DFT results

According to transition-state theory on rev-vdW-DF2//r²SCAN+rVV10, the reaction O-H* + HfCl4 → O-HfCl3* + HCl at a full inhibitor layer of benzotriazole (bound by benzotriazole + OH* → C6H4N3* + H2O; 2.1 per nm²) on amorphous SiO2 surface with an OH density of 4.1 nm⁻² (1.45 nm² slab cell, gas phase at 10 Pa) (remark: not checked against measurements; one patch of a glass that a learned potential made; the slab has a lower form; with estimated vibrations) has a log10 of the net rate per site in s⁻¹, ignoring competing reactions (150 °C) of 1.0, a log10 of the net rate per site in s⁻¹, ignoring competing reactions (250 °C) of 0.8 and a log10 of the net rate per site in s⁻¹, ignoring competing reactions (350 °C) of 0.7.
According to transition-state theory on rev-vdW-DF2//r²SCAN+rVV10, the reaction Hf(NMe2)4 → C8H23HfN4* + H* (by C-H scission; Hf(NMe2)4 = tetrakis(dimethylamido)hafnium) at a full inhibitor layer of bis(dimethylamino)dimethylsilane (bound by SiMe2(NMe2)2 → SiC4H12N* + C2H6N*; 1.3 per nm²) on bare W(110) (1.48 nm² cell, gas at 10 Pa) (remark: not checked against measurements; an unconfirmed saddle; assumes that the H is carried off; the inhibitors move aside, over an unknown barrier; with estimated vibrations) has a log10 of the net rate per site in s⁻¹, ignoring competing reactions (150 °C) of -17.7, a log10 of the net rate per site in s⁻¹, ignoring competing reactions (250 °C) of -15.6 and a log10 of the net rate per site in s⁻¹, ignoring competing reactions (350 °C) of -14.2.
At the transition-state theory on optB88-vdW//r²SCAN+rVV10 level, the reaction O-H* + Ru(tmm)(CO)3 → O-Ru(CO)3(tmm·H)* (Ru(tmm)(CO)3 = tricarbonyl(trimethylenemethane)ruthenium) at a full inhibitor layer of trimethoxy(propyl)silane (bound by Si(nPr)(OMe)3 + H* → SiC5H13O2* + CH4O; 2.5 per nm²) on amorphous HfO2 surface with an OH density of 6.7 nm⁻² (1.19 nm² slab cell, gas phase at 10 Pa) (remark: not checked against measurements; from a constrained structure, not a true saddle; one patch of a glass that a learned potential made; the final products' energy is unknown; with estimated vibrations) shows a log10 of the net rate per site in s⁻¹, ignoring competing reactions (150 °C) of -37.1, a log10 of the net rate per site in s⁻¹, ignoring competing reactions (250 °C) of -30.3 and a log10 of the net rate per site in s⁻¹, ignoring competing reactions (350 °C) of -25.7.
At the transition-state theory on ωB97M-V//r²SCAN+rVV10 level, the reaction O-[C4H12NSi]* + Hf(NMe2)4 → O-Hf(NMe2)3* + [C4H12NSi]NMe2 (Hf(NMe2)4 = tetrakis(dimethylamido)hafnium) at a full inhibitor layer of bis(dimethylamino)dimethylsilane (bound by SiMe2(NMe2)2 + H* → SiC4H12N* + C2H7N; 2.0 per nm²), less one molecule per cell, on β-Si3N4(0001) with 6.0 OH/nm² and 6.0 NH/nm² (1.50 nm² slab cell, gas phase at 10 Pa) (remark: not checked against measurements; a structure isn't fully relaxed; an upper limit; from a constrained structure, not a true saddle; the final products' energy is unknown; the slab has a lower form; the true top may be higher; with estimated vibrations) shows a log10 of the net rate per site in s⁻¹, ignoring competing reactions (150 °C) of -12.9, a log10 of the net rate per site in s⁻¹, ignoring competing reactions (250 °C) of -11.3 and a log10 of the net rate per site in s⁻¹, ignoring competing reactions (350 °C) of -10.1.